Simulation summary

formula	symmetry	system	functional	calculated energy gap [eV]	observed
CoPS	Pmn2₁	-2% [100] uniaxial strain	LDA	0.0	unstrained CoPS (pyrite-type derivative, tetragonal): band gap 0.4 eV (298 K)
Pd2Ge	P4/nmm	-	PBEsol	0.0	-